{"compound": "MgZrO3", "space_group": "I4/mcm", "method": "SevenNet-0+D3(BJ) (machine-learned potential)", "energy of formation [eV per atom]": -2.77}
{"compound": "CaAu2SiSe4", "space_group": "I222", "method": "r²SCAN", "energy of formation [eV per atom]": -0.75}
{"compound": "monoclinic PtTa2S6", "space_group": "C2/m", "system": "two-dimensional structure, layer count 1", "method": "HSE06+D3(BJ)", "remark": "doubtful: it includes the strain energy of another functional's geometry", "energy of formation [eV per atom]": -0.93}
{"compound": "monoclinic Sr2GeO4", "space_group": "P2_1/c", "method": "r²SCAN", "energy of formation [eV per atom]": -2.75}